Computed values

the reaction CCHCHC(CH)CHC* → CCHCHCCHC* + CH* on Ru(0001) was studied in rev-vdW-DF2 (remark: not checked against measurements), where its reaction energy for separately adsorbed reactants and products equals -0.44 eV.
Within rev-vdW-DF2, CCO(a) → C2(a) + O(a) on the Mo(321) facet (remark: not checked against measurements) is found to have a reaction energy for separately adsorbed reactants and products of -1.62 eV.